DFT results

orthorhombic Mo₁₁V(001) slab (Immm, no. 71), t_film = 13.2 Å by GGA-PBEsol -> surface energy 3.09 J m⁻²
SrMgSi (Pnma), (100) surface, 11.6 Å film by CHGNet 0.3.0+D3(BJ) (machine-learned potential) -> surface energy 0.83 J m⁻²
monoclinic FeMgF₄(001) slab (C2/c, no. 15), t_film = 5.3 Å by r²SCAN -> mean distance to the closest neighbouring atom 1.960 Å, separation of the film's two opposite outermost atomic planes 4.822 Å, shortest nearest-neighbor distance 1.904 Å
zinc aluminate spinel (Fd3̄m, no. 227), iron replacing aluminum (FeAl), 1-in-16 replacement by RS-DDH -> calculated width of the largest electronic gap close to E_F 5.466 eV, calculated occupied-unoccupied gap 5.466 eV, cell spin magnetic moment 5 Bohr magnetons, maximum spin magnetic moment on a single atom 4.196 Bohr magnetons